DFT results

## RbK₂Sn₂Br₇ (Imm2, No. 44)
r2SCAN+rVV10 shifted to the HSE06 gap results
na(589 nm): 2.67
refractive index nb at 589 nm: 2.16
refractive index n in the crystallographic c direction at λ = 589 nm: 2.02

## Rb2SnI2Br4 (I4/m)
r2SCAN+rVV10 shifted to the HSE06 gap results
refractive index at 589 nm (E ⊥ c): 2.05
refractive index n in the crystallographic c direction at λ = 589 nm: 2.23